First-principles data

α-cristobalite SiO2(101) with 4.9 single silanols per nm², reaction Y-O-H* + ZrCl4 → Y-O-ZrCl3* + HCl (next cycle's ligand exchange; following O-H* + YCp3 → O-Y(C5H5)2* + CpH and then O-Y(C5H5)2* + H2O → O-Y(C5H5)(OH)* + CpH and then O-Y(C5H5)(OH)* + H2O → O-Y(OH)2* + CpH; the grafted Y is bonded to three O and one OH of the surface), 1.63 nm² cell | HSE06-D3(BJ)//r2SCAN+rVV10 (remark: not checked against measurements; a surface group had already gained or lost an atom, unlike in the equation; includes a rearrangement of the surface; the starting fragment isn't quite the equation's) | adsorption energy before reaction (negative if bound): -2.61 eV